Simulation summary

Ru3Rh (space group Pm-3m) by PBE (remark: doubtful) => mixing energy relative to Ru and Rh in the Fm$\bar{3}$m structure -12.13 meV atom⁻¹